BeZnO2 (P3m1) | DFT (PBE) | lowest optical phonon at the zone centre (negative if imaginary) 178.9 cm⁻¹ | mean electronic relative permittivity 3.850